Computed values

| compound | case | theory | remark | log10 of the uptake rate on Mo(110) over that on ZrO2 (250 °C) | log10 of the uptake rate on Mo(110) over that on ZrO2 (400 °C) | log10 of the uptake rate on Mo(110) over that on ZrO2 (550 °C) |
|---|---|---|---|---|---|---|
| clean Mo(110) vs. hydroxylated m-ZrO2(-111) with 4.5 bridging OH/nm² | initial uptake of MoOF4 with no inhibitor, precursor at 10 Pa | transition-state theory on rev-vdW-DF2//r2SCAN+rVV10 (no better than guessing on published processes) | this method missed its lab check on sticking probabilities; first steps on ideal surfaces, not a film's selectivity; this approach missed its lab check on selectivity; uptake on Mo(110) may be too high; uptake on ZrO2 may be too high | 0.0 | 0.0 | 0.0 |